1. monoclinic TaSb2(001) deposited on monoclinic GeS2(001): r²SCAN+rVV10 shortest interatomic distance across the interface 2.31 Å, interface dipole potential -1.53 eV
2. VSb2 on ZnO(0001): DFT (r2SCAN) interfacial energy γ 0.33 J m-2
3. amorphous Hf0.7B0.3O1.59N0.18 on a 4H-SiC substrate: dielectric-dependent PBE0 (remark: a learned potential made the glass) theoretical energy gap of the insulator 5.708 eV
4. Co-for-Ti substitution at the TiSi2(010)/Si(001) interface, TiSi2 in the C54 phase, areal density 0.67 × 10¹⁴ cm⁻²: DFT (r2SCAN) (remark: another sort of site lies lower; an idealized interface; this method failed its lab check) Δφ_Bn, doped minus clean interface 0.04 eV
5. trigonal ZrTe2(0001) deposited on orthorhombic NiSb2(010): r²SCAN+rVV10 work of separation 0.39 J m-2, shortest interatomic distance across the interface 3.05 Å, Φ(film) − Φ(substrate) 0.30 eV
6. vanadium in copper: DFT (r2SCAN) SFE change per unit solute content 0.309 mJ/m² per at.%, stacking fault energy (SFE) of the pure host 51.074 mJ/m², misfit volume ΔV 3.911 Å³
7. Pb(110)/ML MoS2 contact: r²SCAN+rVV10 with HSE06 band edges (remark: this method failed a lab check: a barrier's change between two contacts, against spectra) electron injection barrier 0.285 eV, hole injection barrier 1.793 eV
8. cubic InP(110)/cubic TiPtGe(110) junction: r²SCAN+rVV10 with HSE06 band edges hole barrier from the film into the substrate -1.06 eV, electron barrier from the substrate into the film -1.18 eV
9. tetragonal Cu2CdSnS4(001)/tetragonal BaO2(001) junction: r²SCAN+rVV10 with HSE06 band edges hole barrier from the film into the substrate 0.57 eV, electron barrier from the substrate into the film -2.21 eV
10. cubic TmMg(110) deposited on TiO2(110) [P4_2/mnm]: r²SCAN+rVV10 (remark: this method failed a lab check: work of separation) work of separation 3.01 J m-2
11. TaN(10-10) [P-6m2] deposited on hexagonal InN(11-20): r²SCAN+rVV10 shortest interatomic distance across the interface 1.90 Å, interface dipole potential 0.93 eV
12. cubic ScRh3(111) deposited on trigonal PtS2(0001): r²SCAN+rVV10 (remark: this method failed a lab check: work of separation) work of separation 2.05 J m-2
13. Nb3Pt in contact with 4H-SiC(000-1): DFT (r2SCAN) interfacial energy γ 1.58 J m-2
14. interface between Ag and amorphous Al2O3: r²SCAN with HSE06 band edges (remark: a learned potential made the glass; doubtful) hole injection barrier 4.265 eV
15. TiSe in contact with β-Ga2O3(100): DFT (r2SCAN) interfacial energy γ -2.62 J m-2
16. MoSi2 in contact with ZnO(10-10): r²SCAN with HSE06 band edges (remark: this method failed its lab check) electron injection barrier -0.11 eV, hole injection barrier 2.61 eV